Calculated properties

We ran DFT-r2SCAN on orthorhombic Pd3 Pt2 Yb1 (Cmmm, orthorhombic) (remark: doubtful: the cell and its end members may not have kept one structure) and found that its excess enthalpy over a mechanical mixture of P6/mmm YbPt₅ and P6/mmm YbPd₅ is -31.56 meV atom⁻¹.